Q: What does GGA-PBE give for monoclinic KLiNbO6Ta (space group C2, no. 5)?
A: The mean distance from the K site to its 7 nearest neighbours is 2.812 Å.